formula	symmetry	theory	E_f [eV per atom]	measured
B4MoNb	Immm	DFT-r2SCAN	-0.52	-
CuBr-IV	P4/nmm	optB86b-vdW	-0.23	CuBr (F-43m): formation enthalpy = -105.02 kJ/mol (298 K)